Simulation summary

[PBEsol] Ca10Sc2N7 (P-3m1): volumetric mass density = 2.58 g/cm³, energy relative to the most stable decomposition products = 61 meV atom⁻¹, electronic DOS g(E_F) = 0.21 per eV per atom
[r2SCAN] Sr2AgN (Cmcm): volumetric mass density = 5.10 g/cm³, energy relative to the most stable decomposition products = 10 meV atom⁻¹, atomisation energy per atom = 3.34 eV per atom, electronic DOS g(E_F) = 0.09 per eV per atom
[r2SCAN] KCs3Ge (I-43m): volumetric mass density = 2.17 g/cm³, energy relative to the most stable decomposition products = 51 meV atom⁻¹, atomisation energy per atom = 1.44 eV per atom, electronic DOS g(E_F) = 0.79 per eV per atom
[r2SCAN+rVV10] Mg2SnSe4 (Pnma): volumetric mass density = 4.59 g/cm³, energy relative to the most stable decomposition products = 11 meV atom⁻¹, atomisation energy per atom = 3.58 eV per atom
[LDA] Ac2AsI2 (R-3m): volumetric mass density = 6.99 g/cm³, energy relative to the most stable decomposition products = -29 meV atom⁻¹, electronic DOS g(E_F) = 0.33 per eV per atom
[r2SCAN+U] Cu3Ta7O19 (P-1): volumetric mass density = 8.52 g/cm³, energy relative to the most stable decomposition products = 18 meV atom⁻¹
[r2SCAN] Sc2O2Te (P-3m1): volumetric mass density = 5.22 g/cm³, energy relative to the most stable decomposition products = 111 meV atom⁻¹, atomisation energy per atom = 6.14 eV per atom
[r2SCAN] Fe8K2CsTe8 (Cm): volumetric mass density = 5.17 g/cm³, atomisation energy per atom = 3.45 eV per atom, electronic DOS g(E_F) = 0.34 per eV per atom
[r2SCAN+rVV10] Ge4Te3Se (Pm): volumetric mass density = 5.74 g/cm³, energy relative to the most stable decomposition products = 61 meV atom⁻¹, atomisation energy per atom = 3.36 eV per atom
[r2SCAN] NaAs (Immm): volumetric mass density = 3.57 g/cm³, energy relative to the most stable decomposition products = 176 meV atom⁻¹, atomisation energy per atom = 2.32 eV per atom, electronic DOS g(E_F) = 0.34 per eV per atom
[vdW-DF3-opt2] Cs2Cl (I4/mmm): volumetric mass density = 3.18 g/cm³, energy relative to the most stable decomposition products = 88 meV atom⁻¹, electronic DOS g(E_F) = 0.45 per eV per atom
[r2SCAN+rVV10] NdSb2 (Cmce): volumetric mass density = 7.34 g/cm³, energy relative to the most stable decomposition products = 2 meV atom⁻¹, electronic DOS g(E_F) = 0.25 per eV per atom
[r2SCAN] Al3Ca3SrSi5 (P3m1): volumetric mass density = 2.65 g/cm³, energy relative to the most stable decomposition products = 42 meV atom⁻¹, atomisation energy per atom = 3.94 eV per atom, electronic DOS g(E_F) = 0.33 per eV per atom
[r2SCAN] Be3P2 (Ibam): volumetric mass density = 2.17 g/cm³, atomisation energy per atom = 3.95 eV per atom [experiment: Be3P2 (cubic, anti-Mn2O3 type, Ia-3): density = 2.25 g/cm³ (298 K)]
[r2SCAN+U] V3Nb4TiO10 (C2/c): volumetric mass density = 6.11 g/cm³, energy relative to the most stable decomposition products = 45 meV atom⁻¹
[r2SCAN] AgGa5S8 (P-42m): volumetric mass density = 3.88 g/cm³, energy relative to the most stable decomposition products = 6 meV atom⁻¹, atomisation energy per atom = 3.66 eV per atom
[r2SCAN] Tc15CrZr4MgSc3 (P3m1): volumetric mass density = 8.45 g/cm³, atomisation energy per atom = 5.86 eV per atom, electronic DOS g(E_F) = 0.898 per eV per atom
[r2SCAN] VLi2O2 (P-3m1): volumetric mass density = 3.73 g/cm³, energy relative to the most stable decomposition products = 100 meV atom⁻¹, atomisation energy per atom = 4.77 eV per atom
[r2SCAN] GaPt2 (I4/mmm): volumetric mass density = 17.17 g/cm³, atomisation energy per atom = 5.21 eV per atom, electronic DOS g(E_F) = 0.327 per eV per atom
[r2SCAN+U] NiMg7O8 (P4/nmm): volumetric mass density = 3.99 g/cm³, energy relative to the most stable decomposition products = 5 meV atom⁻¹
[r2SCAN] ScCa7As2 (R-3m): volumetric mass density = 2.15 g/cm³, energy relative to the most stable decomposition products = 104 meV atom⁻¹, atomisation energy per atom = 3.04 eV per atom, electronic DOS g(E_F) = 0.35 per eV per atom
[r2SCAN] Ni2BaP8 (Fm-3m): volumetric mass density = 3.95 g/cm³, energy relative to the most stable decomposition products = 200 meV atom⁻¹, atomisation energy per atom = 3.84 eV per atom, electronic DOS g(E_F) = 0.89 per eV per atom
[r2SCAN+rVV10] Zn2Cd2BaSe5 (P-4m2): volumetric mass density = 5.61 g/cm³, energy relative to the most stable decomposition products = 43 meV atom⁻¹, atomisation energy per atom = 3.24 eV per atom
[r2SCAN] Re3CN (R-3m): volumetric mass density = 17.43 g/cm³, energy relative to the most stable decomposition products = 5 meV atom⁻¹, atomisation energy per atom = 7.08 eV per atom, electronic DOS g(E_F) = 0.18 per eV per atom